Computed values

| Formula | Method | Remark | 0 K thermochemical threshold energy [eV] |
|---|---|---|---|
| the gas-phase dissociative ionization e⁻ + YH(OMe)2 → Y(OMe)2 + H⁺ + 2 e⁻ | ωB97M-V//ωB97X-D3(BJ) | not checked against measurements | 16.49 |
| the gas-phase dissociative ionization e⁻ + AlCl2(NHtBu) → AlCl(NHtBu) + Cl⁺ + 2 e⁻ | B2GP-PLYP-D3(BJ)//ωB97X-D3(BJ) | not checked against measurements | 17.90 |
| dissociative electron attachment to gas-phase RuF2(NH2) producing RuF2⁻ and NH2 | ωB97M-V//ωB97X-D3(BJ) | not checked against measurements; a ground state's spin is unsure | 0.13 |
| gas-phase dissociative ionization e⁻ + BCl(NMe2) → BCl + NMe2⁺ + 2 e⁻ | r²SCAN-D4//ωB97X-D3(BJ) | not checked against measurements; a ground state's spin is unsure; the ion is taken intact, though it has a lower isomer | 12.47 |
| gas-phase electron-impact dissociative ionization SiCl2(OH2) + e⁻ → Cl⁺ + SiCl(OH2) + 2e⁻ | B2GP-PLYP-D3(BJ)//ωB97X-D3(BJ) | not checked against measurements | 17.29 |
| the gas-phase dissociative electron attachment e⁻ + HfMeCl → HfCl⁻ + CH3 | CCSD(T)//ωB97X-D3(BJ) | not checked against measurements; spin-contaminated | 2.61 |
| the gas-phase dissociative electron attachment e⁻ + InMeBr2 → InBr2⁻ + CH3 | CCSD(T)//ωB97X-D3(BJ) | not checked against measurements | -0.75 |
| gas-phase dissociative ionization e⁻ + Co(allyl)(CO)3 → Co(CO)3 + allyl⁺ + 2 e⁻ | PBE0-D3(BJ)//ωB97X-D3(BJ) | not checked against measurements; the double hybrid and the other functionals disagree | 10.25 |